[r2SCAN+rVV10] CrMo₇S₁₄ (R3, #146): volume = 18 Å³/atom
[HSE06] Fr₂Mo₂O₇ (P-1, #2): computed least direct gap = 5.63 eV